Computed values

HSE06 gives In2AgSbTe2 in I-4m2 a formation energy of -0.34 eV/atom.

r2SCAN predicts that BePd6Sb2 in P-62m has a formation energy of -0.47 eV/atom.

r2SCAN predicts that GaBa2Ge in Amm2 has a formation energy of -0.61 eV/atom.

r2SCAN gives V2GeC MAX phase a formation energy of -0.54 eV/atom.

r2SCAN+rVV10 predicts that Rh2CsAs2 in I4/mmm has a formation energy of -0.72 eV/atom.

HSE06 predicts that TlSc2P in R-3m has a formation energy of -1.02 eV/atom.

r2SCAN gives Ba2VO4 in P21/c a formation energy of -2.99 eV/atom.

r2SCAN+rVV10 predicts that Tl3GeTe3 in P-1 has a formation energy of -0.28 eV/atom.

r2SCAN predicts that Ba4KSb3O in I4/mcm has a formation energy of -1.57 eV/atom.

r2SCAN+rVV10 gives BiSrS2F in P4/nmm a formation energy of -2.03 eV/atom.

r2SCAN predicts that CoSrBaN2 in C2/m has a formation energy of -0.55 eV/atom.

r2SCAN gives Th6Mn23-type Lu6Fe23 in Fm-3m a formation energy of -0.07 eV/atom.

r2SCAN predicts that Sc2Mg2Zr in I4/mmm has a formation energy of -0.04 eV/atom.

r2SCAN predicts that Zr8C5 in R-3m (no spin) has a formation energy of -0.83 eV/atom.

r2SCAN predicts that TcCr8 in I4/mmm has a formation energy of 0.04 eV/atom.

rev-vdW-DF2 predicts that layered hexagonal MoMgN2 has a formation energy of -1.06 eV/atom.

r2SCAN gives Ni2DyB2 in C2/c a formation energy of -0.61 eV/atom.

r2SCAN gives Ni6WV in P4/mmm a formation energy of -0.13 eV/atom.

r2SCAN+U gives Fe2Ba2As4O11 in I4/mcm a formation energy of -1.99 eV/atom.

r2SCAN gives Ba2AsBr in R-3m a formation energy of -1.89 eV/atom.

r2SCAN+rVV10 gives CuYTe2 in P3m1 a formation energy of -1.05 eV/atom.

r2SCAN gives Zr3Sc5N8 in R-3m a formation energy of -2.13 eV/atom.

r2SCAN+rVV10 gives Sb3Te2S2 in C2/m a formation energy of -0.09 eV/atom.

r2SCAN gives Zr3O in R-3c a formation energy of -1.52 eV/atom.